Crystal & Space group & Functional & Electronic permittivity by r2SCAN \\
\hline
Al$_{2}$B$_{4}$Ca$_{2}$O$_{11}$ & P$\bar{1}$ & r2SCAN meta-GGA & 2.94 \\